Calculated properties

tetragonal SrGaSn3 (I4mm); PET-OMAD-S (machine-learned potential) (remark: doubtful: this method may have relaxed the cell to another structure than the given one); shear modulus (VRH average): 10.46 GPa; Hill Young's modulus E_H: 29.06 GPa
trigonal ScCu2AlO4 (P-3m1); GGA-PBEsol; shear modulus (VRH average): 57.47 GPa; Hill Young's modulus E_H: 154.0 GPa; elastic stiffness constant C11: 231.3 GPa; elastic stiffness constant C12: 79.16 GPa; elastic stiffness constant C13: 108.5 GPa
InGa2B2Sb5 (R3m); PET-OMAD-S (machine-learned potential); shear modulus (VRH average): 28.64 GPa; Hill Young's modulus E_H: 73.84 GPa; elastic stiffness constant C11: 90.66 GPa; elastic stiffness constant C12: 34.28 GPa; elastic stiffness constant C13: 38.35 GPa; elastic stiffness constant C33: 130.8 GPa
CaLiAs (I4/mmm); HSE06 hybrid DFT; shear modulus (VRH average): 24.95 GPa; Hill Young's modulus E_H: 62.94 GPa; elastic stiffness constant C11: 104.5 GPa; elastic stiffness constant C12: 19.19 GPa; elastic stiffness constant C13: 12.21 GPa; elastic stiffness constant C33: 99.95 GPa
orthorhombic Ca4Ru3IrGa2Si2 (Fmm2); PET-MAD-S 1.6 (machine-learned potential); shear modulus (VRH average): 36.19 GPa; Hill Young's modulus E_H: 86.26 GPa; highest zone-center phonon frequency of the computed cell: 390.9 cm^-1; mixing enthalpy with respect to P4mm Ca2Ir2GaSi and P4mm Ca2Ru2GaSi: -9.178 meV atom⁻¹; Poisson's ratio (Hill): 0.192; longitudinal wave speed c_L in a polycrystal: 4.111 km/s
tetragonal NbAg4 (I4/m); MACE-MPA-0 (machine-learned potential); shear modulus (VRH average): 33.59 GPa; Hill Young's modulus E_H: 91.16 GPa; elastic stiffness constant C11: 144.7 GPa; elastic stiffness constant C12: 90.67 GPa; elastic stiffness constant C13: 89.41 GPa; elastic stiffness constant C33: 129.8 GPa
RhZnCu4 (F-43m); PET-MAD-S 1.6 (machine-learned potential); shear modulus (VRH average): 48.62 GPa; Hill Young's modulus E_H: 130.9 GPa; elastic stiffness constant C11: 189.1 GPa; elastic stiffness constant C12: 118.9 GPa; elastic stiffness constant C44: 60.49 GPa; Poisson's ratio (Hill): 0.347
cubic rubidium lithium sulfate (F-43m); MACE-MPA-0 (machine-learned potential); shear modulus (VRH average): 18.32 GPa; Hill Young's modulus E_H: 48.39 GPa; elastic stiffness constant C11: 58.27 GPa; elastic stiffness constant C12: 38.40 GPa; elastic stiffness constant C44: 27.56 GPa; Poisson's ratio (Hill): 0.321